DFT results

* hexagonal ZnPdLu [No. 189]: GGA-PBE volume 19.1 Å³ per atom
* orthorhombic Cs₂(OH)₂·H₂O [No. 25]: r2SCAN+rVV10 volume 14.9 Å³ per atom
* HBO2 [Cmc21]: r2SCAN+rVV10 density 2.94 g/cm³, energy above competing phases 90 meV/atom, cohesive energy 5.53 eV/atom [experiment: HBO2 (metaborite, P-43n): density 2.47 g/cm³ (measured specific gravity)]
* orthorhombic MoP [No. 62]: r²SCAN centre of the filled Mo d states -3.24 eV